DFT results

Calculations on TcICl₃ (Cc, #9) with r2SCAN+rVV10 yield a m*_DOS (electrons) of 8.7 m_e, an effective density of states for electrons at T = 300 K of 6.5e+20 cm^-3, an energy of the next same-spin conduction band above the lowest conduction band of 0.01 eV, a mh* of 5.1 m_e, a hole DOS mass mdh of 7.4 m_e and a valence band effective density of states Nv at 300 K of 5e+20 cm^-3.

Calculations on Ce2GeAt2 (P-3m1) with r2SCAN+rVV10 yield a m*_DOS (electrons) of 1.2 m_e, an effective density of states for electrons at T = 300 K of 3.5e+19 cm^-3, an energy of the next same-spin conduction band above the lowest conduction band of 0.00 eV, a hole DOS mass mdh of 31 m_e, a valence band effective density of states Nv at 300 K of 4.3e+21 cm^-3 and an energy separation to the next valence band of the same spin of 0.00 eV.

With r²SCAN, we obtain for Ba₃As₂P₄O₁₆ (C2/c, #15) a m*_DOS (electrons) of 8.6 m_e, an effective density of states for electrons at T = 300 K of 6.3e+20 cm^-3, an energy difference between the first and second conduction bands of 0.04 eV, a mh* of 15 m_e, a hole DOS mass mdh of 16 m_e and a valence band effective density of states Nv at 300 K of 1.5e+21 cm^-3.

Calculations on BaUTe6 (P21/c) with r2SCAN+rVV10 yield a m*_DOS (electrons) of 2.6 m_e, an effective density of states for electrons at T = 300 K of 1.1e+20 cm^-3, an energy of the next same-spin conduction band above the lowest conduction band of 0.00 eV, a mh* of 2.8 m_e, a hole DOS mass mdh of 5.5 m_e and a valence band effective density of states Nv at 300 K of 3.3e+20 cm^-3.

With r²SCAN, we obtain for NaCuZnF6 (P-31c) a m*_DOS (electrons) of 23 m_e, an effective density of states for electrons at T = 300 K of 2.8e+21 cm^-3, an energy of the next same-spin conduction band above the lowest conduction band of 0.00 eV, an E_CBM(opposite spin) − E_CBM of 4.41 eV, a mh* of 11 m_e and a hole DOS mass mdh of 9.8 m_e.

Calculations on CeHf₇O₁₆ (P1, #1) with r²SCAN yield a m*_DOS (electrons) of 38 m_e, an effective density of states for electrons at T = 300 K of 5.9e+21 cm^-3, an energy difference between the first and second conduction bands of 0.08 eV, a mh* of 2.7 m_e, a hole DOS mass mdh of 2.9 m_e and a valence band effective density of states Nv at 300 K of 1.2e+20 cm^-3.

With r²SCAN, we obtain for BaSr(SeO3)2 (R-3) a m*_DOS (electrons) of 7.8 m_e, an effective density of states for electrons at T = 300 K of 5.5e+20 cm^-3, an energy difference between the first and second conduction bands of 0.37 eV, a mh* of 2.5 m_e, a hole DOS mass mdh of 3.3 m_e and a valence band effective density of states Nv at 300 K of 1.5e+20 cm^-3.

Calculations on TmMo2SbO9 (C2/c) with r²SCAN yield a m*_DOS (electrons) of 3.4 m_e, an effective density of states for electrons at T = 300 K of 1.6e+20 cm^-3, an energy difference between the first and second conduction bands of 0.04 eV, a mh* of 14 m_e, a hole DOS mass mdh of 9.4 m_e and a valence band effective density of states Nv at 300 K of 7.2e+20 cm^-3.

Calculations on NiMn₃Cl₈ (C222, #21) with r2SCAN+U yield a m*_DOS (electrons) of 5.6 m_e, an effective density of states for electrons at T = 300 K of 3.3e+20 cm^-3, an energy of the next same-spin conduction band above the lowest conduction band of 0.05 eV, a mh* of 4.0 m_e, a hole DOS mass mdh of 5.8 m_e and a valence band effective density of states Nv at 300 K of 3.5e+20 cm^-3.

With r²SCAN, we obtain for arsenic pentoxide (P2₁2₁2₁, #19) a m*_DOS (electrons) of 0.41 m_e, an effective density of states for electrons at T = 300 K of 6.7e+18 cm^-3, an energy difference between the first and second conduction bands of 1.89 eV, a mh* of 7.3 m_e, a hole DOS mass mdh of 8.6 m_e and a valence band effective density of states Nv at 300 K of 6.3e+20 cm^-3.

With r2SCAN+U, we obtain for LiNiAcF₆ (P312, #149) a m*_DOS (electrons) of 18 m_e, an effective density of states for electrons at T = 300 K of 1.9e+21 cm^-3, an energy of the next same-spin conduction band above the lowest conduction band of 0.00 eV, an E_CBM(opposite spin) − E_CBM of 0.47 eV, a mh* of 20 m_e and a hole DOS mass mdh of 15 m_e.

With r2SCAN+U, we obtain for MnP₂O₇ (P1̄, #2) a m*_DOS (electrons) of 2.9 m_e, an effective density of states for electrons at T = 300 K of 1.2e+20 cm^-3, an energy of the next same-spin conduction band above the lowest conduction band of 0.16 eV, a mh* of 6.5 m_e, a hole DOS mass mdh of 6.2 m_e and a valence band effective density of states Nv at 300 K of 3.8e+20 cm^-3.

Calculations on LiFe2I2Br6 (P-1) with r2SCAN+U+rVV10 yield a m*_DOS (electrons) of 4.4 m_e, an effective density of states for electrons at T = 300 K of 2.3e+20 cm^-3, an energy of the next same-spin conduction band above the lowest conduction band of 0.93 eV, a mh* of 4.0 m_e, a hole DOS mass mdh of 4.6 m_e and a valence band effective density of states Nv at 300 K of 2.4e+20 cm^-3.

Calculations on LiAu₃TiTe₄ (P4̄3m, #215) with r2SCAN+rVV10 yield a m*_DOS (electrons) of 12 m_e, an effective density of states for electrons at T = 300 K of 1e+21 cm^-3, an energy difference between the first and second conduction bands of 0.02 eV, a mh* of 0.46 m_e, a hole DOS mass mdh of 0.93 m_e and a valence band effective density of states Nv at 300 K of 2.2e+19 cm^-3.

Calculations on C₁₂H₁₄Br₂SiZr (C2/c, #15) with r2SCAN+rVV10 yield a m*_DOS (electrons) of 7.9 m_e, an effective density of states for electrons at T = 300 K of 5.6e+20 cm^-3, an energy difference between the first and second conduction bands of 0.00 eV, a mh* of 4.3 m_e, a hole DOS mass mdh of 6.0 m_e and a valence band effective density of states Nv at 300 K of 3.7e+20 cm^-3.

With r²SCAN, we obtain for Mn2RhS4 (P4122) a m*_DOS (electrons) of 1.7 m_e, an effective density of states for electrons at T = 300 K of 5.7e+19 cm^-3, an energy of the next same-spin conduction band above the lowest conduction band of 0.00 eV, a mh* of 5.8 m_e, a hole DOS mass mdh of 12 m_e and a valence band effective density of states Nv at 300 K of 9.8e+20 cm^-3.